a zero-bias junction of FE Hf0.5Zr0.5O2(001) (Pca2_1) with N-terminated TiN(111) on both sides (8 cation planes thick, ordered alloy, rock-salt TiN strained to fit the film, abrupt single-domain model, polarization counted from cubic fluorite, with 1 O added for each outermost cation at its top interface, polarized away from the top interface, at the interface that the polarization points away from) was studied in r²SCAN+rVV10 (remark: not checked against measurements; an electrode reconstructed), where its number of contacts from film Zr to electrode Ti, normalized by interface area equals 8.8 per nm², its minimum distance between Zr in the film and Ti in the electrode equals 3.14 angstrom, its average Zr(film)–Ti(electrode) contact distance equals 3.49 angstrom, its number of contacts from film Hf to electrode Ti, normalized by interface area equals 10.1 per nm², its minimum distance between Hf in the film and Ti in the electrode equals 3.28 angstrom and its average Hf(film)–Ti(electrode) contact distance equals 3.62 angstrom.